First-principles data

Within SevenNet-l3i5 (machine-learned potential), CaSrTeO5 [Cm, No. 8] is found to have an isotropic shear modulus μ (Hill approximation) of 19.49 GPa, a Hill Young's modulus EH of 54.33 GPa, a VRH Poisson's ratio of 0.393, a longitudinal sound velocity vl (polycrystalline) of 5.101 km s⁻¹, a transverse acoustic velocity vT in polycrystalline form of 2.138 km s⁻¹ and an elastic Debye temperature θD of 283.8 K.